Computed values

Formula; Symmetry; Case; Functional; Result
ScAu2; I4/mmm; (001)-oriented surface, Au-terminated, with Sc beneath; r2SCAN; surface energy γ 1.59 J/m²
B2 RuSi; -; (111)-oriented surface, terminated by a half layer of Ru, with Si beneath; r2SCAN; direction-averaged surface stress (tensile positive) 2.5 N/m